First-principles data

[hybrid DFT (HSE06)] wurtzite AlN (P63mc), Au on Al's site, charge 0, spin 1, about C1 symmetry, nucleus: Al with 4 N at 1.88 to 1.90 Å, 3.12 Å from the atom with the most spin: quadrupole coupling eQVzz/h of ²⁷Al = 3.20 MHz, field-gradient asymmetry η = 0.36, net spin on the atom (in its Voronoi cell) = 0.001 electrons, net s spin on the atom (in its PAW sphere) = -0.002 electrons, net p spin on the atom (in its PAW sphere) = -0.002 electrons, net d spin on the atom (in its PAW sphere) = 0.002 electrons
[r²SCAN on HSE06 geometries] 4H-SiC, complex of a vanadium-on-silicon substitution and a carbon vacancy, 4H polytype, charge +1, spin 1, on the hexagonal site of C and the hexagonal site of Si, about C3v symmetry, nucleus: V with 3 C at 2.01 to 2.02 Å, part of the defect and with the most spin (remark: transition-metal guests' couplings missed their lab check; the orbital term is left out, and may be large): isotropic ⁵¹V hyperfine coupling a = 14.1 MHz, axial ⁵¹V hyperfine coupling b (A∥ = a + 2b) = 3.16 MHz
[DFT (r2SCAN)] wurtzite ZnO (P63mc), Ag on Zn's site next to F on O's site, charge 0 (remark: such values missed their lab check): initial-state O 1s binding-energy shift from the perfect crystal (mean over 2 atoms 2.8 Å from the defect's centre, the lower in value of 2 sorts there) = -0.50 eV, initial-state O 1s binding-energy shift from the perfect crystal (one atom 2.8 Å from the defect's centre, the higher in value of 2 sorts there) = -0.42 eV, initial-state O 1s binding-energy shift from the perfect crystal (one atom 3.1 Å from the defect's centre) = 0.20 eV, initial-state O 1s binding-energy shift from the perfect crystal (one atom 3.3 Å from the defect's centre) = 0.21 eV, initial-state O 1s binding-energy shift from the perfect crystal (mean over 2 atoms 3.8 Å from the defect's centre) = 0.17 eV, initial-state O 1s binding-energy shift from the perfect crystal (one atom 4.0 Å from the defect's centre) = 0.13 eV
[r²SCAN+rVV10] Ge(100)-(2×1), with one H on each dimer atom, etch step (*Ge)2(*GeH)Ge(OH) + H2O(g) + H2O(g) → (*Ge)2Ge(OH)2 + *GeH2 + H2O(g) (H2O breaking the Ge-Ge dimer bond, with a second H2O as the proton's relay), 1.28 nm² cell (remark: its k-points omit Γ, so the gap may be too wide): highest occupied level of the slab (before the step, relative to vacuum) = -4.93 eV, lowest unoccupied level of the slab (before the step, relative to vacuum) = -3.54 eV, highest occupied level of the slab (after the step, with any gaseous product gone, relative to vacuum) = -4.95 eV, lowest unoccupied level of the slab (after the step, with any gaseous product gone, relative to vacuum) = -3.50 eV
[PBEsol + Landauer transport] interstitial O at the asymmetric 35.4° grain boundary (1 -4 1)/(-11 -4 5) (Σ27) in fcc Ir, site ranked 2 of 123 from the most stable by a learned potential, 1.06 solute atoms per nm² (remark: the same calculation in r2SCAN missed its lab check on pure metals' clean boundaries; the solute changed the boundary's structure): specific resistance added to the clean boundary's = 0.016 fΩ m², specific resistance = 0.627 fΩ m², mean electron reflection probability (incident from the (1 -4 1) grain) = 56.6 %, mean electron reflection probability (incident from the (-11 -4 5) grain) = 55.9 %, Landauer conductance per area = 0.8976 ×10¹⁵ S/m²
[rev-vdW-DF2] the reaction MoH2Cp2* → MoHCp2* + H* on Mo(110) (remark: it probably has a faster way to split): Mo-H distance in the transition state (breaking bond) = 2.42 Å, magnitude of the transition state's imaginary frequency (rigid slab) = 338 cm-1, net Bader charge on the adsorbate in the transition state = -1.56 e, zero-point correction to the forward barrier = -0.06 eV
[ωB97M-V//ωB97X-D3(BJ)] the gas-phase abstraction WO2Cl2 + GeH3 → WO2Cl + GeH3Cl: Eckart tunneling factor at the highest transition state (100 °C) = 1, Eckart tunneling factor at the highest transition state (200 °C) = 1, Eckart tunneling factor at the highest transition state (300 °C) = 1, Eckart tunneling factor at the highest transition state (400 °C) = 1
[RPBE ΔSCF on r²SCAN+rVV10 geometries] bare (100)-oriented copper surface, Cl atom (bonded to 4 Cu of the surface) of reacted SiH2Cl2 (split into ClH2Si (on Cu) and Cl (on Cu)), θ = 0.99 nm⁻² (remark: not checked against measurements; other products may be lower): core-level Cl 2p3/2 binding-energy shift (relative to Cl bonded to Si in gaseous SiH2Cl2, after adding the adsorbate-free surface's work function) = -3.26 eV
[DFT (r2SCAN)] gallium zinc oxide (amorphous, 1 Ga per 2 Zn), O atom (bonded to 1 Ga and 2 Zn; 2.90 Å from the defect) at interstitial H (charge -1; as H on metal; nearest metals Ga at 1.6 Å, Zn at 2.9 Å, Zn at 3.1 Å, Ga at 3.2 Å and Zn at 3.4 Å) (remark: such values missed their lab check; a learned potential made the glass; usually not the lowest form at this charge): quadrupole coupling C_Q of ¹⁷O = 5.41 MHz, field-gradient asymmetry η = 0.31
[r²SCAN+rVV10] α-cristobalite SiO2(101) surface with 4.9 single silanol groups per nm², band of the C-H stretch of CH3 bonded to N (2 modes per cell) at the reacting site after the step O-HfCl3* + Me2NNH2 → O-HfCl2(NHNMe2)* + HCl (earlier: HfCl4 binds at O-H and loses Cl as HCl), simulation cell of 1.6 nm² (remark: such values missed their lab check in r2SCAN+rVV10; the product may have lower forms): harmonic wavenumber of the band's lowest mode = 3094 cm-1, harmonic wavenumber of the band's highest mode = 3101 cm-1
[hybrid DFT (HSE06)] (Y,Ce):HfO2, tetragonal P42/nmc, 6.25% Y plus 3.12% Ce cation-site substitution with compensating vacancies on 1.56% of O sites, relaxed lattice parameters and positions (zero stress), one Hf29Y2CeO63 SQS, no configurational averaging (remark: not checked against measurements; the tetragonal cell is distorted, and is tetragonal only on average): calculated band gap (counting any defect levels) = 4.13 eV
[ωB97X-D3(BJ)] the gas-phase reaction Ru(C2H5)Cp(CO) + Si(NH2)(OSiH3)3 → RuH(NHSi(OSiH3)3)(C2H5)Cp(CO), second reactant: a molecular model of an amino group on oxide; surface modeled: silicon oxynitride (remark: a species has a lower, rearranged form): reaction entropy at 298 K and 1 bar = -211.7 J/(mol K), zero-point contribution to the reaction enthalpy = 4.7 kJ/mol